r²SCAN+rVV10 run on vacuum-separated ZrO2 (001) slab containing 6 cation planes and constructed from the antipolar orthorhombic structure (space group Pbca), Miller indices referred to a 10.1 × 5.3 × 5.1 Å cell, under -1.5% biaxial strain, clean surfaces (remark: not checked against measurements; the k-mesh can miss a band edge) finished: EA (bulk band edge, mean of both faces) = 2.82 eV
HSE06 on r²SCAN+rVV10 geometries run on freestanding HfO2 membrane with (111) faces and 3 cation layers, derived from the polar oIII polymorph (Pca2_1), c as the polar axis, uptake of 4 H2O per surface in a 45 Å² cell (remark: not checked against measurements; some molecules are loosely bound and turn easily; sensitive to the arrangement of H; the k-mesh can miss a band edge) finished: electron affinity E_vac − EC (bulk EC, surface with positive bound polarization charge) = 0.09 eV, Eea relative to the bulk conduction-band edge (negatively polarised face) = 2.64 eV
r²SCAN+rVV10 run on a free-standing (001) film of 6 cation layers cut from antipolar orthorhombic (Pbca) Hf0.5Zr0.5O2, indexed on a 10.0 × 5.2 × 5.1 Å cell, Hf and Zr in alternate planes, at +1.5% biaxial strain, bare (remark: not checked against measurements; the k-mesh can miss a band edge) finished: EA (bulk band edge, mean of both faces) = 3.87 eV